DFT (PBE) gives trigonal Mn3V2S8 (P-3m1) a D_calc of 4.00 g/cc, an energy above the convex hull of competing phases of 68 meV/atom, an E_coh of 4.31 eV per atom and an electronic density of states at the Fermi level N(EF) of 0.59 per eV per atom.

DFT (r2SCAN) gives rhombohedral ordered CaZr0.5Ti0.5O3 (R3) a D_calc of 4.07 g/cc, an energy above the convex hull of competing phases of 41 meV/atom and an E_coh of 6.64 eV per atom.

DFT (PBE) predicts that tetragonal Ta4VSi3 (I4/mcm) (no spin) has a D_calc of 11.61 g/cc, an E_coh of 7.05 eV per atom and an electronic density of states at the Fermi level N(EF) of 0.46 per eV per atom.

DFT (r2SCAN) gives RbCuTa2Te5 (P21/m) a D_calc of 6.82 g/cc, an E_coh of 4.05 eV per atom and an electronic density of states at the Fermi level N(EF) of 0.14 per eV per atom.

r2SCAN+U gives cubic Ba2CrUO6 (Fm-3m) a D_calc of 7.62 g/cc.

When Fe3Si (Fm-3m) is measured, the density is 7.25 g/cm³ (D0_3, from lattice parameters). DFT (r2SCAN) predicts that gupeiite (triiron silicide) has a D_calc of 7.31 g/cc, an E_coh of 4.87 eV per atom and an electronic density of states at the Fermi level N(EF) of 0.69 per eV per atom.

DFT (r2SCAN) predicts that tetragonal LaNi4P3 (P4/mmm) has a D_calc of 6.64 g/cc, an E_coh of 4.92 eV per atom and an electronic density of states at the Fermi level N(EF) of 0.782 per eV per atom.

DFT (r2SCAN) gives monoclinic Tl2Hg5Te6 (C2/c) a D_calc of 7.12 g/cc, an energy above the convex hull of competing phases of 70 meV/atom and an E_coh of 1.72 eV per atom.

DFT (r2SCAN) predicts that orthorhombic K2Pt4Zn3 (Ibam) has a D_calc of 8.76 g/cc, an E_coh of 3.38 eV per atom and an electronic density of states at the Fermi level N(EF) of 0.277 per eV per atom.

r2SCAN+rVV10 gives Cu2Hg3S4 (P-1) a D_calc of 7.80 g/cc, an energy above the convex hull of competing phases of 41 meV/atom and an E_coh of 2.73 eV per atom.

r2SCAN+U gives BaAgFe4O8 (C2/m) a D_calc of 5.15 g/cc.

DFT (r2SCAN) predicts that orthorhombic Mn3Co4SiC (Pmmm) has a D_calc of 7.47 g/cc, an E_coh of 4.73 eV per atom and an electronic density of states at the Fermi level N(EF) of 0.45 per eV per atom.